First-principles data

compound	symmetry	case	method	remark	result
Na5H4F	C2/m	-	PBEsol	-	harmonic mean of the directional hole effective masses 1.607 m0; polycrystalline shear modulus in the Voigt-Reuss-Hill approximation 21.87 GPa; E_VRH 51.91 GPa; Poisson's ratio (Voigt–Reuss–Hill average) 0.187; longitudinal wave velocity of the polycrystalline aggregate 5.767 km/s
SrPdSi	P213	(001) surface, 13.0 Å film	HSE06	-	WF 3.20 eV
Ag2 Bi2 O2 S1 Se1	P4mm	Te_{S}, 1/4 substitution	rVV10	-	computed widest band gap in the vicinity of the Fermi level 0.426 eV; computed E_LUMO − E_HOMO 0.426 eV
Fe	I4/mmm	Pb_{Fe}, 1/36 substitution	PBEsol	doubtful: the cells may be in different spin or electronic states, so their differences needn't come from the stated change	a-axis length 2.459 Å; c lattice constant 3.465 Å; per-atom volume change ΔV/V_0 6.145 %